Computed values

## Sr2Al2O5 (space group No. 46)
GGA-PBEsol results
formation energy from the elements: -3.0 eV atom⁻¹

## ordered RhCoHgAl0.75Ga0.25 (space group No. 215)
MACE-MPA-0 (machine-learned potential) results
formation energy from the elements: -0.1 eV atom⁻¹

## Cs2As2P (space group Fmmm)
rSCAN results
remark: doubtful: it includes the strain energy of another functional's geometry
formation energy from the elements: -0.5 eV atom⁻¹

## Zn6S2TeSe3 (space group No. 1)
r²SCAN results
formation energy from the elements: -0.8 eV atom⁻¹